Calculated properties

ordered Mg₀.₅Zn₀.₅O (space group Pmc2₁, #26), P at the Zn position, alloy with an ordered atomic arrangement
functional: r2SCAN with HSE06 band edges
remark: an unsure finite-size correction
zero-phonon line for hole capture in charge state +1: 3.01 eV
dFC (hole capture, initial charge state +1): 2.24 eV
mean phonon energy ħω for hole capture at q = +1: 30 meV
lower bound on the HR factor for hole capture at charge +1: 74.2
ΔEb (classical, nonradiative hole capture, q = +1): 0.07 eV

amorphous gallium-zinc oxide (1:1 Ga:Zn), O atom (bonded to 2 Ga and 1 Zn; 3.20 Å from the defect) at interstitial H (charge -1; as a hydroxyl; nearest metals Zn at 2.3 Å, Zn at 2.4 Å, Ga at 2.6 Å, Zn at 2.9 Å and Ga at 2.9 Å)
functional: HSE06 on r2SCAN geometries
remark: such values missed their lab check; a learned potential made the glass; metals trap two of the electrons; includes a lasting rearrangement of the glass
¹⁷O NMR quadrupolar coupling parameter C_Q: 2.90 MHz

the intermediate in the aqueous cleavage of the Si-C bond of Si(CH3)(OH)2-CH3 (a cluster model of a low-k organosilicate) by acid hydrolysis with H3O⁺, 3 further explicit waters, etchant at 1 mol/L, dissociative path; at this point: with the bond broken and nothing in its place
functional: ωB97M-V/SMD//B3LYP-D4
IAO partial charge of the central Si: 1.84 e
intrinsic atomic orbital (IAO) charge of the departing carbon: -0.69 e

the reaction Ir(C2H4)2(Cp)* → Ir(C2H4)(Cp)* + C2H4* on Si-terminated IrSi(011) (axes b < a < c)
functional: harmonic transition-state theory on rev-vdW-DF2
remark: this method missed its lab check on barriers; the saddle has no imaginary mode on a rigid slab
log10 of the forward rate constant in s⁻¹ at 200 °C: 7.4
log10 of the forward rate constant in s⁻¹ at 300 °C: 8.9
log10 of the forward rate constant in s⁻¹ at 400 °C: 9.9
log10 of the reverse rate constant in s⁻¹ at 300 °C, per site at unit coverages: -1.2
base-10 logarithm of the reactive sticking coefficient at 300 °C: 0.0

diffusion of the W self-interstitial along the coincidence interface of tetragonal WSi2(110) with Ta-terminated WC-type TaN(0001), 4:9 lattice match, 0.2° rotation, strains of 3.1% and 2.3% in TaN
functional: DFT (PBEsol)
remark: the same calculation in r2SCAN missed its lab check; an idealized interface; may depend on the cell's width; the defect's lowest form includes an antisite, and might come apart
segregation energy referenced to the identical defect in bulk WSi₂ (negative values favor segregation): -4.54 eV

amorphous Al₂O₃ with 7.2 OH groups/nm², C atom (in C11H24N3Zr; bonded to 3 H and N; one of 6 alike) of reacted ZrCp(NMe2)3 (turned into C11H24N3Zr (with H from the slab, on O)), surface coverage 0.45 nm⁻²
functional: HSE06 ΔSCF on r2SCAN+rVV10 geometries
remark: not checked against measurements; one small patch, and a learned potential made the glass; the surface is metastable, as it has a lower form; other products may be lower
C 1s binding energy shift with respect to C bound to 3 H and one N in gas-phase CpZr(NMe2)3: 0.06 eV

monoclinic As₂Se₃, Ni in an interstitial position, at the chemical-potential limit giving the lowest formation energy, Δμ(Ni) = -0.76 eV (elemental reference)
functional: r2SCAN+rVV10 with HSE06 band edges
remark: a lower state may be missing; not checked against measurements
defect formation energy at the valence band maximum (q = +3): -0.01 eV
defect formation energy at the valence band maximum (q = +2): -0.24 eV
defect formation energy at the valence band maximum (q = +1): 0.27 eV
defect formation energy at the valence band maximum (q = 0): 1.00 eV
defect formation energy at the valence band maximum (q = -1): 2.80 eV
defect formation energy at the valence band maximum (q = -2): 4.58 eV

sulfur at a Σ7 (0001) twist boundary in hexagonal close-packed ruthenium, boundary loaded with 0.75 solute atoms per nm²
functional: RPBE
remark: the same calculation in r2SCAN missed its lab check
energy change on moving the solute from its most stable bulk Ru site to the most stable segregation site (negative if bound): -1.36 eV

an interstitial N2 molecule in amorphous Ga-Zn oxide (Ga:Zn = 5:1), mean over sites beside voids, Fermi level at the conduction band minimum, against N2 gas
functional: DD-PBE0
remark: a learned potential made the glass; not checked against measurements; without dispersion
defect formation energy E^f[X^q] for q = 0: 1.32 eV

the reaction SiH2I2* → SiH2I* + I* on Ni/Si-terminated NiSi(111) precovered with 7.8 Ni per nm², 1.16 nm² cell
functional: r2SCAN+rVV10//rev-vdW-DF2
remark: the same calculation in rev-vdW-DF2 missed its lab check on clean surfaces' barriers; the path may rise further; only an estimate, as no saddle converged; further bonds break past the saddle
Ea,app (from the gas-phase reactant): -4.17 eV

V_O in amorphous In-Ga-O (In:Ga = 2:1 at. ratio)
functional: DD-PBE0
remark: a learned potential made the glass; not checked against measurements; some of its traps are shallow in r2SCAN, and may ionise in a larger cell; leaves out sites that trap nothing; at some sites another trap is over 1 eV lower
standard deviation of the (+2/0) charge transition level over sites: 0.37 eV

Ir (space group Fm3̄m, #225), adsorbed N* on the (111) facet, (332) vicinal, no reconstruction, step B (close-packed, triangular microfacet), 12.5 Å terraces, 1 N/8.1 Å of step
functional: DFT (PBEsol)
remark: the same calculation in r2SCAN+rVV10 missed its lab check
energy gain on moving from the preferred terrace site to the preferred step site (positive if more stable at the step): 0.38 eV
change in step energy per unit length on moving N from the terrace to the step: -47 meV/Å
base-10 logarithm of the occupation of the most favourable step site relative to the most favourable terrace site (dilute Boltzmann approximation, 25 °C): 6.5
base-10 logarithm of the occupation of the most favourable step site relative to the most favourable terrace site (dilute Boltzmann approximation, 200 °C): 4.1
base-10 logarithm of the occupation of the most favourable step site relative to the most favourable terrace site (dilute Boltzmann approximation, 400 °C): 2.9

adsorbate-free wurtzite-structure ZnO(101̄0), ordered monolayer of the phosphonic acid C11H26NO3P (R-PO(OH)2 → RPO3H* + H*, R = 11-aminoundecyl, H* on a surface anion)
functional: rev-vdW-DF2
remark: this kind of calculation missed its lab check; at one density or more, a proton has passed between the heads, so the equation gives their average form; at one density or more, protons moved, so the layer isn't quite the equation's product
packing density with the lowest energy per molecule among 2.39, 2.98 and 3.98: 2.98 molecules/nm²

gaseous IrH(CO)4, name: tetracarbonylhydridoiridium
functional: binary-encounter-Bethe (BEB) theory on G0W0 levels//ωB97X-D3(BJ)
remark: not checked against measurements
total ionisation cross section σ_ion for 70 eV electrons: 17.9 Å²
total ionisation cross section σ_ion for 100 eV electrons: 18.1 Å²
total ionisation cross section σ_ion for 200 eV electrons: 15.2 Å²
total ionisation cross section σ_ion for 500 eV electrons: 9.37 Å²
total ionisation cross section σ_ion for 1000 eV electrons: 5.80 Å²

TiN (space group Fm3̄m, #225), (243) face, unreconstructed vicinal of Ti-terminated (111), edge termination second lowest in energy in PBEsol at midpoint chemical potentials, minimum coordination 2 (on Ti), no excess or deficit relative to crystal and terraces
functional: DFT (PBEsol)
remark: not checked against measurements
specific surface energy (chemical potentials midway between the pure elements' limits): 4.0 J m⁻²

(101) α-cristobalite SiO₂ bearing 4.9 OCH₃ groups per nm², etch step (*O)3Si(OCH3) + HF(g) + NH3(g) → (*O)2SiF(OCH3) + *OH + NH3(g) (HF breaking the Si-O back bond, with NH3 as the proton's relay), simulation box with 1.63 nm² in-plane area
functional: rev-vdW-DF2//r2SCAN+rVV10
remark: r2SCAN+rVV10 missed its lab check on barriers; a better way to the gas may need less
overall reaction barrier, taken as the greatest climb from any state to a later one on the energy profile including desorption: 1.55 eV